First-principles data

According to HSE06, N on O's site in Na14Cd2O9 [P-3] (site 6g at 0.04 0.69 0.66) has a (+1/0) charge transition level above the VBM of 0.77 eV, a (+1/0) charge transition level below the CBM of 2.11 eV, a (0/-1) charge transition level above the VBM of 2.65 eV and a (0/-1) charge transition level below the CBM of 0.24 eV.

At the HSE06 level, a La–vacancy defect pair (La_Hf–Vac_O) in HfO2 [Pca21] shows a (-1/-3) charge transition level above the VBM of 5.39 eV and a (-1/-3) charge transition level below the CBM of 0.70 eV.

At the DD-RSH-CAM level, a F dopant on an O site in AgPO3 [P21/c] (site 4e at 0.38 0.73 0.06) shows a (+1/-1) charge transition level above the VBM of 4.87 eV and a (+1/-1) charge transition level below the CBM of 1.11 eV.

According to HSE06, a F dopant on an O site in CaH2P2O7 [C2/c] (site 8f at 0.09 0.24 0.6) has a (+1/-1) charge transition level above the VBM of 4.91 eV and a (+1/-1) charge transition level below the CBM of 2.79 eV.

At the DD-RSH-CAM level, antisite Te on the Hg sublattice in HgZn2Te3 [Cc] shows a (-1/-2) charge transition level above the VBM of 1.34 eV and a (-1/-2) charge transition level below the CBM of 0.44 eV.

According to r²SCAN+rVV10 with HSE06 band edges, a Br vacancy defect in RbSn2Br5 [I4/mcm] (site 16l at 0.16 0.66 0.36) has a (+1/0) charge transition level above the VBM of 2.40 eV and a (+1/0) charge transition level below the CBM of 0.63 eV.

According to r²SCAN with HSE06 band edges, an O self-interstitial in two-layer pseudowollastonite (CaSiO3) [C2/c] has a (+2/+1) charge transition level above the VBM of 0.37 eV, a (+2/+1) charge transition level below the CBM of 6.17 eV, a (+1/0) charge transition level above the VBM of 1.01 eV, a (+1/0) charge transition level below the CBM of 5.53 eV, a (0/-2) charge transition level above the VBM of 2.56 eV and a (0/-2) charge transition level below the CBM of 3.98 eV.

According to r²SCAN+rVV10 with HSE06 band edges, antisite Ag on the In sublattice in AgInTe2 [I-42d] has a (0/-1) charge transition level above the VBM of 0.12 eV, a (0/-1) charge transition level below the CBM of 0.87 eV, a (-1/-2) charge transition level above the VBM of 0.44 eV and a (-1/-2) charge transition level below the CBM of 0.55 eV.